{"formula": "Pt", "sg": "Fm-3m", "case": "free-standing 1.13 nm thick (111) film, 5 atomic layers, with 7.5 O atoms/nm² adsorbed in an ordered layer on the top face", "xc": "PBEsol", "adsorption height of O relative to the highest film atom [angstrom]": 1.12, "shortest O(ads)–Pt interatomic distance [angstrom]": 2.01}
{"formula": "TaP", "sg": "I41md", "case": "freestanding 1.14-nm-thick (001)-oriented thin film, 8 atomic layers, unlike faces with the top one Ta-terminated, with 9 O atoms/nm² adsorbed in an ordered layer on the top face", "xc": "r2SCAN", "adsorption height of O relative to the highest film atom [angstrom]": 1.06, "shortest O(ads)–Ta interatomic distance [angstrom]": 1.97}